DFT-LDA run on Sc2Mo2C3 (space group C2/m) finished: electronic density of states near the Fermi level (within about 0.2 eV) = 0.373 states/eV per atom
HSE03 run on SrAl(11-20) surface (space group R-3m, #166), slab thickness = 6.7 Å finished: work function φ = 3.11 eV